Within BEEF-vdW, Rb₂BeO₂ (I4/mmm) is found to have a computed Eg (direct) of 2.698 eV.

Within r2SCAN+D3(BJ), Ba₂CdH₆ (Fm-3m) (using the Ba₂MgH₆ cell parameters) is found to have a computed Eg (direct) of 2.155 eV.

Pb₄SSe₃ (P4/mmm) was studied in HSE06, where its computed Eg (direct) equals 0.757 eV.

HgHfI₆ (R-3) was studied in r2SCAN0, where its computed Eg (direct) equals 2.522 eV.